{"compound": "Cd4MgS5", "space_group": "R3m", "method": "TASK", "calculated direct gap Eg,dir [eV]": 2.890}
{"compound": "CsAg2RhF6", "space_group": "#148", "system": "+1.6% axial strain in the [11-20] direction", "method": "r2SCAN+rVV10+SOC", "E_strain [meV per atom]": 0.346, "longitudinal stress in uniaxial tension (+) or compression (−) [GPa]": 0.412}
{"compound": "HfTaNi4Si4", "space_group": "#65", "system": "20 GPa", "method": "PET-OMAD-S (machine-learned potential)", "cell volume per atom [Å³/atom]": 12}
{"compound": "FeCuP", "space_group": "#129", "method": "SevenNet-l3i5 (machine-learned potential)", "formation energy [eV/atom]": -0.3}